Computed values

We ran WC on Y6GeTe3Se2 (010) (space group C2/m, monoclinic) (6.2 Å film) and found that its vacuum work function is 2.60 eV. When Pd3Zn2O8 (100) (space group C2/m, monoclinic) (9.4 Å film) is calculated with r2SCAN+rVV10, the surface energy is 0.60 J/m2.